First-principles data

* anatase (TiO2), N_O–Y_Ti pair, charge +1, spin 1/2, about Cs symmetry, nucleus: Ti with 5 O at 1.84 to 2.12 Å and 1 N at 1.98 Å, 1.98 Å from the atom with the most spin: PBEsol on HSE06 geometries A_iso(⁴⁷Ti) 3.34 MHz, ⁴⁷Ti anisotropic hyperfine coupling b (A∥ = a + 2b) 0.20 MHz, nuclear quadrupole coupling constant CQ of ⁴⁷Ti 32.6 MHz, net unpaired spin inside the atomic Voronoi polyhedron -0.016 electrons